DFT results

compound  case  method  interatomic distance between the newly bonded Sn and Cl atoms in the product [Å]
α-cristobalite SiO₂(101) surface with 4.9 single silanols/nm²  etch step (*O)3Sn(OH) + HCl(g) → (*O)3SnCl + H2O(g) (HCl replacing OH; Sn in place of the reacting Si atom), 1.63 nm² cell  r2SCAN+rVV10  2.28